- Ta2MoSi2(1 0 0) slab in No. 127, 6.5 Å film: HSE06 calculated band gap 0.3 eV
- Ta11Nb(0 1 0) slab in No. 65, 7.0 Å film: optPBE-vdW (remark: doubtful: it includes the strain energy of another functional's geometry) surface energy 2.5 J/m2
- CuPS in No. 62, Te_{P}, 1 in 8: PBEsol substitution energy 1.4 eV
- AlBP2 in No. 31, Va_{P}⁰ (4-fold site), 32-atom cell, from the pure elements: PBEsol formation energy 1.9 eV
- Pb4Cd3SeTe6 in No. 12, Sn_{Pb} (next to 2 Se and 4 Te), 25% Sn: HSE06 calculated gap between filled and empty levels 0.197 eV
- PtV2Te6 in C2/m, sheet, 1 layer: PBEsol net magnetic moment 0.3 μB/atom
- La3GeS2(0 1 0) slab in No. 71, 8.9 Å film: r²SCAN surface energy 0.7 J/m2
- Hf6C5O(0 1 0) slab in No. 12, 14.6 Å film: PBEsol work function 3.8 eV
- Cr4N(0 1 0) slab in No. 43, 9.2 Å film: HISS calculated band gap 0.0 eV
- Hf4ZrS2Se8 in No. 156: HSE06+D3(BJ) calculated widest gap near the Fermi level 0.952 eV, calculated gap between filled and empty levels 0.952 eV
- AlB2-type niobium diboride, Ga_{Nb}, 6.25% Ga: r²SCAN lattice constant a 3.091 Å, lattice constant c 3.349 Å, mean distance from the doped site to its 12 nearest neighbours 2.437 Å, change in volume per atom 0.048 %
- WMo3S4Te4 in No. 25, Va_{Te}⁰ (next to 2 Mo and 1 W), 24-atom cell: rVV10 calculated gap between filled and empty levels 0.185 eV
- Ba3SrO4 in Amm2: PBEsol hole mass (harmonic mean over directions) 1.924 m_e, highest zone-centre vibration of the computed cell 404.5 cm⁻¹
- MgSn4ZnO6, two-dimensional crystal: HSE03 (remark: doubtful) electron affinity 2.4 eV
- Ti3MoIr2 in Cmmm, (100) surface, 10.9 Å film: N12 work function 4.3 eV
- Ga3SiCPN2 in No. 6: HSE06 calculated band gap 1.5 eV